First-principles data

Task: estimate the rigid-ion Morse (force field) result for CaSrZr2O6 (P4/mmm, #123).
Answer: minimum optical phonon frequency ω_min at the Γ point (imaginary modes negative) -84.69 1/cm

Task: estimate the Tersoff (force field) result for SiGe (P3m1) (at 4 GPa).
Answer: minimum optical phonon frequency ω_min at the Γ point (imaginary modes negative) 78.72 1/cm

Q: What does DFT-r2SCAN give for Ga4PAs3 (Amm2, #38)?
A: The minimum optical phonon frequency ω_min at the Γ point (imaginary modes negative) is 65.38 1/cm.

Task: estimate the DFT-PBE result for Ti2GaAl (Cmmm) (+1.5% uniaxial strain along [010], other dimensions held).
Answer: minimum optical phonon frequency ω_min at the Γ point (imaginary modes negative) 128.7 1/cm

Q: What does PET-MAD-S 1.6+D3(BJ) (machine-learned potential) give for InGa2As3 (P3m1, #156) (biaxially strained by +0.8% in the (10-10) plane)?
A: The minimum optical phonon frequency ω_min at the Γ point (imaginary modes negative) is 46.22 1/cm.

In the lab, Na2MgC2O6 (eitelite, R-3) at ambient pressure shows a refractive index of 1.45 (at 589 nm, along c).
Task: estimate the DFT-PBE result for eitelite Na2MgC2O6 (P = 5 GPa).
Answer: minimum optical phonon frequency ω_min at the Γ point (imaginary modes negative) 115.8 1/cm, average electronic part of the relative permittivity 2.516, direction-averaged n(0) 1.586 and extraordinary minus ordinary refractive index -0.166

Task: estimate the PET-OMat-S (machine-learned potential) result for Ag3Cu3Sn2 (Amm2, #38).
Answer: minimum optical phonon frequency ω_min at the Γ point (imaginary modes negative) 48.49 1/cm

Q: What does PET-MAD-S 1.6 (machine-learned potential) give for Cd3HgZn2S6 (P3m1)?
A: The minimum optical phonon frequency ω_min at the Γ point (imaginary modes negative) is 21.74 1/cm.